DFT results

Within RPBE on r2SCAN+rVV10 geometries, one Cu atom on free-standing graphene with a single C vacancy whose 3 rim atoms are replaced by N (remark: not checked against measurements; leaving the opening costs more) is found to have a cross-layer diffusion barrier starting at the landing site of 1.44 eV.
An O atom (bonded to 1 Ga and 2 Zn; 1.61 Å from the defect) at interstitial H (charge -1; as a hydroxyl; nearest metals Ga at 2.4 Å, Zn at 2.5 Å, Zn at 2.5 Å, Zn at 2.7 Å and Ga at 2.7 Å) in In-Ga-Zn oxide (amorphous, 1:3:2 metal atomic ratio) was studied in r²SCAN (remark: such values missed their lab check; a learned potential made the glass; metals trap two of the electrons, and in HSE06 such forms are almost never as stable as charge +1; includes a lasting rearrangement of the glass), where its ¹⁷O quadrupolar coupling constant C_Q equals 3.13 MHz and its ηQ equals 0.61.
substitutional Mo on Si sites at the (114)[1-10] symmetric tilt grain boundary of C11b-MoSi2 (boundary-plane supercell of 0.81 nm² containing one antisite atom) was studied in r²SCAN (remark: not checked against measurements; the fracture surfaces are metastable; the host has moments that may be an artifact), where its Rice-Wang strengthening energy per antisite atom (positive = strengthening, negative = embrittling), antisite atom remaining in its as-cleaved surface site equals 1.23 eV, its change in the work of separation per area (antisite atom left where the cleavage finds it) equals 0.24 J/m² and its free-surface segregation energy from a substitutional site in bulk MoSi2 (negative if bound) (antisite atom left where the cleavage finds it) equals -1.93 eV.
The reaction O-H* + MoCp2H2 → O-MoH(C5H5)2* + H2 (MoCp2H2 = bis(cyclopentadienyl)dihydridomolybdenum) on amorphous SiO2 with 4.1 OH per nm² (1.45 nm² cell) was studied in HSE06-D3(BJ)//r2SCAN+rVV10 (remark: r2SCAN+rVV10 missed its lab check on barriers; a higher saddle may lie on the way; one patch of a glass that a learned potential made; the adsorbed and transition states count from slightly different forms of the surface; the reference surface relaxed to a lower form; the slab has a lower form; the surface rearranged as it relaxed), where its Ea from the adsorbed state equals 1.62 eV.
Within PBE0-D3(BJ)//ωB97X-D3(BJ), the gas-phase dissociative ionization e⁻ + VOF3 → VOF2⁺ + F + 2 e⁻ (remark: not checked against measurements) is found to have a thermochemical reaction threshold ΔE(0 K) of 15.21 eV.
the surface reaction between Al(CH3)3* and MoO2I2* giving Al(CH3)3I* and MoO2I* on molybdenum (110) was studied in harmonic transition-state theory on optB88-vdW//rev-vdW-DF2 (remark: the same calculation in rev-vdW-DF2 missed its lab check on barriers; close to its periodic image, so may depend on the cell's size; only an estimate, as no saddle converged), where its log10 of the site-normalized forward rate constant in s⁻¹ at unit coverages, 200 °C equals 0.9, its log10 of the site-normalized forward rate constant in s⁻¹ at unit coverages, 300 °C equals 3.1 and its log10 of the site-normalized forward rate constant in s⁻¹ at unit coverages, 400 °C equals 4.7.
N2/GaN(10-10), clean surface (adsorbed without dissociation, 1.01/nm²) was studied in rev-vdW-DF2//r2SCAN+rVV10 (remark: not checked against measurements), where its Ead (negative values indicate attraction to the surface) equals -0.20 eV.
A Si atom (bonded to 1 O at 1.68 Å and 3 Si at 2.37 to 2.46 Å; 1.4 Å from the defect's centre; 0.5 Å into the Si from the interface) at an O vacancy (charge 0; 0.2 Å into the amorphous Al2O3 from the interface) in a stack of Al2O3 on Si(001) was studied in r2SCAN ΔSCF on HSE06 geometries (remark: atoms' shifts narrowly missed their lab check; one small model of the interface; includes a wider rearrangement of the stack; the frozen core made Si's shifts 12% too large in test molecules), where its defect-induced shift in the Si 2p binding energy of the same atom equals -1.37 eV.
Within r2SCAN+rVV10, the etch step (*Si)SiH2Cl + HCl(g) → *SiH + SiH2Cl2(g) (HCl breaking the last Si-Si back bond) on Si(111) with a monolayer of H (one on each outermost Si atom) (in-plane cell area of 1.15 nm²) (remark: this method missed its lab check on barriers) is found to have an energy barrier from the adsorbed reactants to the transition state of 1.46 eV, a ΔETS vs. isolated reactants of 1.25 eV and a reverse activation barrier with respect to the adsorbed final state of 2.09 eV.
Within harmonic transition-state theory on rev-vdW-DF2, the reaction Ru(tmm)(CO)3* + O* → Ru(CH2C(CH)CH2)(CO)3* + OH* on Ru(10-15) (tmm: trimethylenemethane) (remark: this method missed its lab check on barriers; a lower path, on which other bonds change too, may exist; only an estimate, as no saddle converged) is found to have a log10 of the site-normalized forward rate constant in s⁻¹ at unit coverages, 200 °C of -2.6, a log10 of the site-normalized forward rate constant in s⁻¹ at unit coverages, 300 °C of 0.2, a log10 of the site-normalized forward rate constant in s⁻¹ at unit coverages, 400 °C of 2.1 and a log10 of the backward rate constant in site⁻¹ s⁻¹ at 300 °C and unit coverages of -3.0.
The reaction NH2* + triazole → C2H2N3* + NH3 (triazole = 1,2,4-triazole) on amorphous Si3N4 with 4.3 NH2 and 4.3 NH per nm² (1.16 nm² cell) was studied in optB88-vdW//r2SCAN+rVV10 (remark: r2SCAN+rVV10 missed its lab check on barriers; a lower path may exist; its edge-sharing tetrahedra may be unusually reactive; one patch of a glass that a learned potential made; the slab has a lower form), where its Ea from the adsorbed state equals 1.35 eV and its saddle-point energy relative to the isolated reactants equals 0.21 eV.
a 5-layer stack of BN in Ab Bc Ab Ca Ac stacking (site letters run upward through the stack, cations lowercase and anions uppercase) was studied in r2SCAN+rVV10 (remark: not checked against measurements), where its vacuum-aligned CBM at M (top-side vacuum reference) equals -1.334 eV, its CBM weight on layer 1 from the bottom equals 7 %, its CBM weight on layer 2 from the bottom equals 47 %, its CBM weight on layer 3 from the bottom equals 28 %, its CBM weight on layer 4 from the bottom equals 15 % and its CBM weight on layer 5 from the bottom equals 3 %.
the 180° domain wall on (010) in polar orthorhombic (Pca21) HfO2 (with the tetragonal pattern reversed and the polar layers shifted by half a cell, at -1% biaxial strain across the polar axis) was studied in r2SCAN+rVV10 (remark: not checked against measurements), where its calculated bandgap (of a single domain, on the supercell's k-mesh) equals 4.99 eV, its calculated bandgap (with the walls, on the supercell's k-mesh) equals 4.17 eV, its ΔEv (relative to single domain) equals 0.55 eV and its CBO relative to a single domain equals -0.28 eV.
filled β-Mn-type Mo3Pd2N (at the r2SCAN equilibrium geometry) was studied in PBEsol + Boltzmann transport with a constant mean free path (remark: not checked against measurements), where its transverse orbital magnetoresistance Δρ/ρ at Bλ = 100 T nm (averaged over three axes) equals 3.6 %, its transverse orbital magnetoresistance Δρ/ρ at Bλ = 1000 T nm (averaged over three axes) equals 84 %, its longitudinal orbital MR ratio [ρ(B) − ρ(0)]/ρ(0) at Bℓ = 100 T nm, three-axis mean equals 2.2 % and its longitudinal orbital MR ratio [ρ(B) − ρ(0)]/ρ(0) at Bℓ = 1000 T nm, three-axis mean equals 26 %.
Within PBE0-D3(BJ)/SMD//B3LYP-D4, the Si–O bond-breaking reaction in the etching of SiO2 by aqueous OH⁻ with N(CH3)4⁺, modeled by the SiF3-OSiH3 cluster (3 additional explicit water molecules, 1 M preassociated etchant, associative pathway) (remark: this method missed its lab check) is found to have a Gibbs free energy of the fourth transition state (Si-O bond cleavage) relative to the separated reactants at 25 °C of -11.6 kJ mol⁻¹ and a relative Gibbs energy of the post-reaction complex (25 °C, separated reactants as zero) of -70.2 kJ mol⁻¹.
the cobalt–xenon neutral-atom pair in isolation (lowest state found, E_int/Vnn, with Vnn the nuclear repulsion energy) was studied in scalar-relativistic r2SCAN (remark: not checked against measurements), where its Coulomb screening function at an internuclear distance of 0.3 Å equals 0.128, its Coulomb screening function at an internuclear distance of 0.35 Å equals 0.100, its Coulomb screening function at an internuclear distance of 0.4 Å equals 0.0806, its Coulomb screening function at an internuclear distance of 0.45 Å equals 0.0647, its Coulomb screening function at an internuclear distance of 0.5 Å equals 0.0513 and its Coulomb screening function at an internuclear distance of 0.6 Å equals 0.0332.
the second intermediate in the aqueous cleavage of the Si-N bond of Si(NH2)3-N(SiH3)2 (a cluster model of silicon nitride) by HF with HCl (3 further explicit waters, etchant at 1 mol/L, its parts already together, associative path; at this point: adduct) was studied in ωB97M-V/SMD//B3LYP-D4, where its Wiberg bond index (WBI) for the Si-N bond to the departing group equals 0.68, its IAO atomic charge at the Si centre equals 1.74 e, its IAO-derived partial atomic charge on the N being displaced equals -1.34 e and its Si-O WBO (newly formed bond) equals 0.77.
Within r²SCAN, P on Zr's site in ZrSiO4 in I41/amd is found to have a QTAIM charge of the P atom with the defect in the +1 charge state of 3.75 e, a QTAIM charge of the P atom with the defect in the -1 charge state of 2.28 e, a QTAIM charge of the P atom with the defect in the -2 charge state of 1.48 e and a QTAIM charge of the P atom with the defect in the -3 charge state of 0.91 e.
the aqueous equilibrium [Pt(OH)2(H2O)2] ⇌ [Pt(OH)3(H2O)]⁻ + H⁺ was studied in DLPNO-CCSD(T)/CBS//B3LYP-D4 plus ωB97M-V/SMD solvation with no outer waters and a literature proton hydration energy (remark: the same calculation in ωB97M-V/SMD missed its lab check; the method's mean absolute error on like measurements is 4.4 log units), where its acid dissociation exponent at 25 °C equals 9.8.
The reaction SiH4(g) → SiH3* + H* (dissociative adsorption) at the two atoms of one dimer (bare Ge and bare Ge) on clean 2-layer Ge/Si(001)-2×1 (surface supercell of 2.36 nm²) was studied in r2SCAN+rVV10 (remark: this method missed its lab check on barriers), where its activation barrier from the adsorbed state equals 0.62 eV, its energy of the transition state above the separated reactants equals 0.28 eV, its reverse barrier equals 1.81 eV and its effective energy barrier (largest climb from any state to any later state on the path) equals 0.62 eV.
Within r2SCAN+rVV10, a free-standing ZrO2 slab (parent phase: polar orthorhombic Pca21, orientation: (111), cation layers: 5) (biaxially strained by -3%, positive and negative faces capped with OH⁻ and H⁺ respectively, 1 of each per 43 Å² cell, polar axis [001]) (remark: not checked against measurements; sensitive to the arrangement of H; the k-mesh can miss a band edge) is found to have an ionization energy at the positive polar face of 6.49 eV, an ionisation energy at the polarisation's negative face of 6.57 eV, an electron affinity of the positive polar surface of 2.20 eV, an E_vac − E_CBM at the negative polar face of 2.28 eV and a calculated bandgap (counting any surface states) of 4.29 eV.
gaseous Ga(SMe)3⁻ (doublet, anion of: tris(methanethiolato)gallium) was studied in ωB97X-D3(BJ), where its E_ZPE equals 3.187 eV.
Within scalar-relativistic r2SCAN, an isolated pair of neutral C and Sb atoms (lowest electronic state found) is found to have a highest occupied orbital eigenvalue εH at 1.8 Å of -6.45 eV.
The ligand transfer F* + SiCl4 → Cl* + SiFCl3, which hands Cl to a top Ga atom (originally bonded to 3 F and 2 O) on fluorinated β-Ga2O3(010), with 11.6 F per nm² (1.37 nm² cell) was studied in r2SCAN+rVV10 (remark: the ligand ends on another atom; the surface is metastable, as it has a lower form), where its Cl-Ga distance in the product between the atoms that were meant to bond equals 3.58 Å.
Mo_2 cluster adsorbed on a freestanding MoS2 monolayer with a top-side S vacancy concentration of 1/16 (adsorption only, no surface reaction) was studied in rev-vdW-DF2 (remark: the same calculation in r2SCAN+rVV10 missed its lab check; only one of the forms has an atom in the vacancy; rests on an intact structure that is metastable against reacting with the surface; the flat form isn't level), where its energy of the heaped or upright form less the flat-lying form equals 2.93 eV.
wet-chemical oxidation of the Ge-H bond in GeH(GeH3)2-H (cluster model for Ge) with an aqueous H2O2 solution (one-step oxidation pathway at c_etchant = 1 M, model with 2 additional explicit H₂O) was studied in ωB97M-V/SMD//B3LYP-D4 (remark: this method missed its lab check), where its Gibbs free energy of association of the separated reactants into the reactant complex at 25 °C equals 25.9 kJ mol⁻¹ and its relative Gibbs energy of the post-reaction complex (25 °C, separated reactants as zero) equals -337.6 kJ mol⁻¹.
Within r²SCAN, a Ga atom (bonded to 4 O; 3.89 Å from the defect) at an O vacancy holding one H (charge -1; as H on metal; the missing O was bonded to 2 Ga and 1 Zn; nearest metals In at 2.0 Å, In at 2.1 Å, In at 2.4 Å, Ga at 2.8 Å and Ga at 3.5 Å) in amorphous InGaZnO4 (a-InGaZnO4) (remark: not checked against measurements; a learned potential made the glass; it may ionize in a larger cell; metals trap two of the electrons, and in HSE06 such forms are almost never as stable as charge +1; without the cell's charged background, about 0.2 eV higher per unit of positive charge; with the core hole its sign may differ) is found to have a Ga 1s binding energy shift without final-state effects, relative to the Ga average in the defect-free film of 0.19 eV and an initial-state contribution to the Ga 1s binding energy shift, referenced to the same atom with no defect present of -0.29 eV.
An N atom (bonded to 2 C and Si, and to Ir of the surface) of intact adsorbed SiMe3(NMe2) on adsorbate-free Ir (111) facet (surface coverage 0.98 nm⁻²) was studied in r2SCAN ΔSCF on r2SCAN+rVV10 geometries (remark: its lab check passed, but had no case like this), where its N 1s binding energy (referenced to the Fermi level, calibrated to one measured line) equals 399.08 eV.
the gas-phase addition of H2 to MoO2Cl2 to form MoH(O)(OH)Cl2 was studied in ωB97X-D3(BJ), where its Hirshfeld charge of Mo in the first reactant equals 0.89 e, its H-H bond length (reacting bond, second reactant) equals 0.76 Å and its Mayer bond order of the reacting H–H bond in the second reactant equals 1.00.
The 12 O atoms (those within 4 Å of the defect) at interstitial H (charge -1; as H on metal; nearest metals Zn at 1.8 Å, In at 1.8 Å, In at 2.8 Å, Ga at 2.9 Å and In at 3.0 Å) in In-Ga-Zn oxide (amorphous, 4:1:1 metal atomic ratio) was studied in r²SCAN (remark: not checked against measurements; a learned potential made the glass; usually not the lowest form at this charge; without the cell's charged background, about 0.2 eV higher per unit of positive charge), where its average defect-induced change in the initial-state O 1s binding energy of the same atoms equals -0.09 eV.
dissociative electron attachment to gas-phase ClOF yielding F⁻ and ClO was studied in CCSD(T)//ωB97X-D3(BJ) (remark: not checked against measurements), where its thermochemical reaction threshold ΔE(0 K) equals -1.80 eV.
Within a collision-limit estimate on ωB97M(2)//PBE0-D3(BJ), the gas-phase reaction TiF2 → TiF + F (remark: not checked against measurements) is found to have a log10(k∞,max/s⁻¹) at 200 °C of -52.4, a log10(k∞,max/s⁻¹) at 300 °C of -40.4 and a log10(k∞,max/s⁻¹) at 400 °C of -32.0.